* amorphous InGaZnO4 quenched at 270 K/ps, O atom (bonded to 2 Ga and 2 Zn at 1.90 to 2.10 Å), defect-free, quenched sample 8: HSE06 on r2SCAN geometries (remark: such values missed their lab check; a learned potential made the glass) C_Q(¹⁷O) -2.19 MHz